When hexagonal boron nitride (0001) on a cubic indium arsenide (110) substrate is calculated with r2SCAN+rVV10 with HSE06 band edges, the valence offset (film less substrate) is -1.54 eV and the conduction offset (film less substrate) is 3.68 eV.
When Pm-3m MgPd(110) on F-43m CdS(110) is calculated with r2SCAN+rVV10 (remark: this method failed a lab check: work of separation), the work of separation is 1.15 J/m².
We ran r2SCAN+rVV10 on Fm-3m LiI(100) on P-6m2 InSe(0001) and found that its work of separation is 0.189 J/m², its shortest distance across is 3.75 Å and its interface dipole is -0.124 eV.
When fcc gold (100) deposited on cubic iron rhodium (110), lattice match 2 is calculated with r2SCAN+rVV10, the work of separation is 3.24 J/m², the shortest distance across is 2.68 Å and the contact potential is 0.274 eV.
When amorphous Zr0.9Si0.1O2 on GaN is calculated with dielectric-dependent PBE0 (remark: a learned potential made the glass), the calculated insulator gap is 5.70 eV.
We ran r2SCAN+rVV10 with HSE06 band edges on antifluorite potassium telluride (111) on a hexagonal boron nitride (0001) substrate and found that its valence offset (film less substrate) is 2.64 eV and its conduction offset (film less substrate) is -0.0961 eV.
We ran r2SCAN+rVV10 with HSE06 band edges on cubic lanthanum hafnate (110) on a monoclinic copper germanium selenide (010) substrate and found that its valence offset (film less substrate) is -2.51 eV and its conduction offset (film less substrate) is 2.91 eV.
When the (121) surface of SrMg5Si2 (Immm) is calculated with DFT (r2SCAN), the work function is 3.65 eV.